Simulation summary

Formula, Symmetry, Case, Method, Result
intermetallic Mg4La2IrRh, "Amm2, no. 38", -, r²SCAN+SOC, density of states N(E) averaged over approximately E_F ± 0.4 eV 0.620 states/eV per atom
HfZr2SeSTe4, Cm, -, rev-vdW-DF2, "density of states N(E) averaged over approximately E_F ± 0.4 eV 0.293 states/eV per atom; E_mix (ref. HfZr2Se2Te4 and HfZr2S2Te4, both Cm) 1.135 meV atom⁻¹"
Nb2ZrSi2C5, "P3m1, no. 156", "B_C (next to 4 Nb), sublattice concentration 1/20", r²SCAN, density of states N(E) averaged over approximately E_F ± 0.4 eV 0.252 states/eV per atom
intermetallic Ba3Mg4La, "P4/mmm, no. 123", "Ca_La, sublattice concentration 1/4", r²SCAN+D3(BJ)-ATM, density of states N(E) averaged over approximately E_F ± 0.4 eV 0.925 states/eV per atom
scandium niobium boride Sc2NbB6, "P6/mmm, no. 191", "neutral v_Sc, 27-atom simulation cell", DFT-LDA, density of states N(E) averaged over approximately E_F ± 0.4 eV 0.212 states/eV per atom
intermetallic TaIr, "Pmma, no. 51", "Cd_Ir (site 2 of 2), sublattice concentration 1/12", SCAN+rVV10, density of states N(E) averaged over approximately E_F ± 0.4 eV 0.714 states/eV per atom
barium tantalum oxide Ba3Ta2O7, "I4/mmm, no. 139", "Nb_Ta, sublattice concentration 1/4", GGA-PBEsol, density of states N(E) averaged over approximately E_F ± 0.4 eV 0.245 states/eV per atom
Ge3Si3C2, Pmm2, "neutral Si vacancy (site 2 of 3), 32-atom cell", BLYP, density of states N(E) averaged over approximately E_F ± 0.4 eV 0.149 states/eV per atom
hafnium zirconium titanium telluride HfZrTiTe6, "P3m1, no. 156", "neutral v_Hf, 36-atom simulation cell", SOGGA11, density of states N(E) averaged over approximately E_F ± 0.4 eV 0.486 states/eV per atom
intermetallic TaIr2, "I4_1/amd, no. 141", -, GGA-PBEsol, density of states N(E) averaged over approximately E_F ± 0.4 eV 0.507 states/eV per atom; Voigt–Reuss–Hill shear modulus 158.1 GPa; Young's modulus (Voigt–Reuss–Hill average) 409.0 GPa; elastic stiffness c11 516.1 GPa; elastic stiffness c12 263.2 GPa; elastic stiffness c13 226.2 GPa
Ni4La2GeSi3, "P-4m2, no. 115", "neutral Ge_Si (4-fold site), 30-atom simulation cell", MVS, density of states N(E) averaged over approximately E_F ± 0.4 eV 0.619 states/eV per atom
Zr2InS4, P2/m, "neutral S vacancy (site 1 of 2), 28-atom cell", r²SCAN, density of states N(E) averaged over approximately E_F ± 0.4 eV 0.400 states/eV per atom
intermetallic Zr3Pd5, "P4/mmm, no. 123", "Cd_Pd (site 2 of 3), sublattice concentration 1/20", HISS, density of states N(E) averaged over approximately E_F ± 0.4 eV 0.399 states/eV per atom
strontium calcium gallium germanide Sr2CaGa2Ge2, "Immm, no. 71", "neutral v_Ca, 35-atom simulation cell", GGA-PBEsol, density of states N(E) averaged over approximately E_F ± 0.4 eV 0.311 states/eV per atom
hafnium germanide Hf2Ge, "I4/mcm, no. 140", "Sc_Hf, sublattice concentration 1/16", r²SCAN, density of states N(E) averaged over approximately E_F ± 0.4 eV 0.454 states/eV per atom
cobalt titanium silicide CoTi2Si2, "P4/mbm, no. 127", "neutral v_Ti, 30-atom simulation cell", GGA-PBEsol, density of states N(E) averaged over approximately E_F ± 0.4 eV 0.612 states/eV per atom